Computed values

With PBE, we obtain for BaAsBr (space group #9) a theoretical band gap E_g of 0.00 eV.
Calculations on an ultrathin sheet of Cr₂S₂Se (two layers, parallel, S over a deeper S) with PBE+D3(BJ) yield an a-axis length of 3.403 Å, an avg. NN distance r_NN of 2.247 Å, a distance between the outermost atomic planes of 16.17 Å and an interlayer separation d (center to center) of 9.457 Å.
Calculations on Cd₂Pb₂SSeTe₂ (space group #6) (1 + 1 superlattice) with r2SCAN yield a theoretical band gap E_g of 0.54 eV.
Calculations on HfTiB₂ (space group #26) with PBE yield a DOS near E_F (about ±0.4 eV) of 0.519 states/eV per atom.